Computed values

Calculations on WNi6Zn (space group P4/mmm) with r2SCAN yield a shear modulus of 111 GPa, a Young's modulus of 286 GPa, a Poisson ratio of 0.29, a density of 11.1 g/cm³, a hydrostatic bulk modulus of 228 GPa and a universal anisotropy index of 0.65.

Calculations on Nb8W2Mo (space group C2/m) with r2SCAN yield a shear modulus of 41.4 GPa, a Young's modulus of 116 GPa, a Poisson ratio of 0.40, a density of 10.5 g/cm³, a hydrostatic bulk modulus of 203 GPa and a universal anisotropy index of 2.5.

Calculations on ZrNiIr2 (space group P4/mmm) with r2SCAN yield a shear modulus of 131 GPa, a Young's modulus of 334 GPa, a Poisson ratio of 0.28, a density of 15.1 g/cm³, a hydrostatic bulk modulus of 252 GPa and a universal anisotropy index of 0.38.

Calculations on Ge3O4 (space group P4_2/mbc) with r2SCAN yield a shear modulus of 31.5 GPa, a Young's modulus of 84.3 GPa, a Poisson ratio of 0.34, a density of 5.13 g/cm³, a hydrostatic bulk modulus of 85.9 GPa and a universal anisotropy index of 7.9.